compound; space group; case; theory; calculated band gap [eV]
intermetallic YTiInAl; P4mm, No. 99; on the lattice of YScInAl; hybrid DFT (HSE06); 0.00
lithium cadmium indium selenide LiCdInSe₃; Cm, No. 8; -1.2% biaxial strain in the (001) plane; M05-2X; 4.36